Simulation summary

Q: What does hybrid DFT (HSE06) give for a Ga atom (bonded to 2 N at 1.89 to 1.95 Å and 2 O at 1.96 to 2.00 Å; 2.0 Å from the defect's centre; 0.8 Å into the GaN from the interface at the Ga face (0001) of GaN) at an N vacancy (charge +1; 1.3 Å into the GaN from the interface at the Ga face (0001) of GaN) in a stack of SiO2 on the polar faces of GaN (remark: one small model of the interface; atoms move off their sites)?
A: The q_Ga (IAO, ground state) is 1.04 e.